{"compound": "GaAlSb2", "space_group": "P2/m", "method": "mBJ", "remark": "doubtful", "electron effective mass [m_e]": 0.18}
{"compound": "KTlHfF6", "space_group": "P312", "method": "DFT (LDA)", "electron effective mass [m_e]": 1.18}
{"compound": "BaSnN2", "space_group": "I-42d", "method": "PBEsol+D3(BJ)", "electron effective mass [m_e]": 0.28}
{"compound": "K2PdPt2Te4", "space_group": "Fmmm", "method": "DFT-r2SCAN", "electron effective mass [m_e]": 0.50}
{"compound": "Ca6HfSe5S3", "space_group": "Fmm2", "method": "DFT-r2SCAN", "electron effective mass [m_e]": 0.57}
{"compound": "Sr2MnI6", "space_group": "P-31m", "method": "DFT (LDA)", "remark": "doubtful", "electron effective mass [m_e]": 6.38}
{"compound": "Cu2Al2Te3Se", "space_group": "C2", "method": "HISS", "electron effective mass [m_e]": 0.22}
{"compound": "AlBiCl6", "space_group": "P312", "method": "rVV10", "electron effective mass [m_e]": 1.29}
{"compound": "Sc4InGaN6", "space_group": "P2/m", "method": "LMBJ", "remark": "doubtful", "electron effective mass [m_e]": 0.59}
{"compound": "Lu4S4TeSe", "space_group": "C2/m", "method": "HISS+SOC", "electron effective mass [m_e]": 0.36}
{"compound": "BaSrTiSe4", "space_group": "P2_1/m", "method": "TASK", "electron effective mass [m_e]": 1.86}
{"compound": "CsLiPdO2", "space_group": "C2/m", "method": "HISS", "electron effective mass [m_e]": 0.62}